Simulation summary

a-SiO2 with 4.1 surface OH sites per nm², band of the symmetric C-H stretch of CH3 bonded to O (2 modes per cell) at the reacting site after the step O-H* + SiPh(OMe)3 → O-SiPh(OMe)2* + MeOH, simulation cell of 1.5 nm² by rev-vdW-DF2 (remark: one small patch, and a learned potential made the glass; the product may have lower forms) -> mean bond length ⟨r⟩ of the stretching bonds 1.102 Å
H–Si(111) (one Si–H bond per surface Si), band of the Si-H stretch of SiH bonded to three Si (5 modes per cell) at the reacting site before the step Si-H* + Hf(NEtMe)4 → Si-Hf(NEtMe)3* + HNEtMe, simulation cell of 1.2 nm² by PBEsol -> mean bond length ⟨r⟩ of the stretching bonds 1.509 Å